{"formula": "Sr₂HfFeO₆", "sg": "Fm3̄m", "xc": "r²SCAN", "formation energy [eV/atom]": -2.9}
{"formula": "LaAlO₃", "sg": "I4/mcm", "xc": "MS2", "remark": "doubtful: it includes the strain energy of another functional's geometry", "formation energy [eV/atom]": -3.5, "experiment": "LaAlO3 (perovskite, R-3c): formation enthalpy -1801.6 kJ/mol (298 K)"}
{"formula": "Ni₃Ag₃Sn₂", "sg": "Pmm2", "xc": "r²SCAN", "remark": "doubtful: it includes the strain energy of another functional's geometry", "formation energy [eV/atom]": 0.1}
{"formula": "TaMoAs₂Cl₂", "sg": "Cm", "xc": "LDA", "remark": "doubtful: it includes the strain energy of another functional's geometry", "formation energy [eV/atom]": -0.7}
{"formula": "Ca₄NSbBr₂", "sg": "I4̄m2", "xc": "PBE+D3", "formation energy [eV/atom]": -1.4}
{"formula": "ordered ZnSe₀.₂₅S₀.₂₅Te₀.₅", "sg": "P2/m", "xc": "r²SCAN", "remark": "doubtful: it includes the strain energy of another functional's geometry", "formation energy [eV/atom]": -0.4}
{"formula": "ordered InSb₀.₂As₀.₈", "sg": "R3m", "xc": "MACE-MPA-0 (machine-learned potential)", "formation energy [eV/atom]": -0.2}
{"formula": "BeHgZnTe₃", "sg": "Cm", "xc": "MACE-MPA-0+D3(BJ) (machine-learned potential)", "formation energy [eV/atom]": -0.2}